Simulation summary

## BiSbSTe2 (No. 160), 2D slab, 1L
PET-OMAD-S+D3(BJ) (machine-learned potential) results
cleaving energy: 0.69 J m⁻²

## HfSnS2Se2 (No. 10), 2D slab, 3-layer stack
PBE+D3(BJ) results
cleaving energy: 0.38 J m⁻²

## Zn2SiO4 (I-42d), neutral Li interstitial, 28-atom cell, from the pure elements
MACE-MPA-0+D3(BJ) (machine-learned potential) results
formation energy: -0.31 eV

## Mg2Zn2TeSe3 (No. 160)
PBEsol results
directionally averaged hole effective mass (harmonic mean): 0.381 m0
Voigt–Reuss–Hill shear modulus: 18.75 GPa
Young's modulus E in the Hill approximation: 50.01 GPa
elastic constant C11: 79.09 GPa
elastic constant C12: 35.38 GPa
elastic constant C13: 32.73 GPa

## Hf2Ti2NbC2N3 (No. 44)
PBE results
remark: doubtful: it includes the strain energy of another functional's geometry
formation energy from the elements: -1.33 eV atom⁻¹

## RbOs2O6 (No. 141), Bi substitutional on Os (Bi_Os), on 1 of 8 sublattice sites
PBEsol results
remark: doubtful
substitutional energy: 1.12 eV

## Si4C3Ge (P-43m), B substituting for Si, 1 in 32
PET-MAD-S 1.6 (machine-learned potential) results
substitutional energy: 1.08 eV

## SrFe2As2 (No. 139)
LDA results
remark: doubtful: it includes the strain energy of another functional's geometry
formation energy from the elements: -0.64 eV atom⁻¹

## TiPt8 (I4/mmm), (001) surface, 3.9 Å film
CHGNet 0.3.0 (machine-learned potential) results
E_surf: 1.33 J m⁻²

## ZrTiSi4 (No. 59), (010) facet, slab thickness = 3.6 Å
PBEsol results
E_vac − EF: 4.03 eV

## CsCl-type CsI, (110) facet, slab thickness = 16.5 Å
PBE results
VBM depth below vacuum: 4.95 eV
experiment: CsI (Pm-3m): ionisation energy 6.4 eV (photoemission threshold)

## LaNdO3 (No. 156)
LDA results
largest on-site spin moment: 2.803 μB

## ZrTiN2 (No. 123), neutral Zr antisite on the Ti site (Zr_Ti), 32-atom host supercell
PBE results
density of electronic states g(E) within roughly 0.4 eV on either side of the Fermi level: 0.371 states/eV per atom

## MoTe4Br (No. 2)
SevenNet-l3i5+D3(BJ) (machine-learned potential) results
volume per atom: 29.1 Å³/atom

## MoRe (No. 166), neutral Mo vacancy (V_Mo), 32-atom host supercell
PBE results
average outward relaxation of the first-neighbor shell around the defect: -0.032 Å
max. displacement of host atoms: 0.058 Å

## Pd5Cu2 (C2/m), (100) surface, 10.9 Å film
PBEsol results
theoretical band gap Eg: 0.00 eV

## Hg2AsI (No. 160), (11-20) facet, slab thickness = 9.0 Å
PBE results
VBM depth below vacuum: 4.90 eV

## beta-ZrSi (No. 63), (110) facet, slab thickness = 10.5 Å
LDA results
remark: doubtful: it includes the strain energy of another functional's geometry
E_surf: 2.71 J m⁻²

## CuInSSe (No. 156)
WC results
density of electronic states g(E) within roughly 0.2 eV on either side of the Fermi level: 0.193 states/eV per atom
mean carrier speed at the Fermi energy: 2.586 10⁵ m/s

## NbWS4, neutral W antisite on the Nb site (W_Nb) in a sheet, 36-atom host supercell
r2SCAN results
E_vac − EF: 6.04 eV

## CoAgAl (I4mm)
PBE results
cell parameter a: 2.921 Å
c-axis length: 9.848 Å
theoretical density: 7.660 g/cm3
mean nearest-neighbour (NN) spacing: 2.518 Å
minimum atomic pair distance r_min: 2.398 Å

## VPtNi (No. 44), (010) facet, slab thickness = 7.3 Å
PBE results
density of electronic states g(E) within roughly 0.2 eV on either side of the Fermi level: 1.319 states/eV per atom

## Nb2S5 (C2), (100) surface, 19.5 Å film
PBE results
mean nearest-neighbour (NN) spacing: 2.289 Å
geometric slab thickness excluding atomic radii: 18.20 Å
minimum atomic pair distance r_min: 2.167 Å

## FeNiTlS2 (No. 119), (100) facet, slab thickness = 5.5 Å
PBE results
remark: not the ground state; doubtful: it includes the strain energy of another functional's geometry
E_surf: 0.52 J m⁻²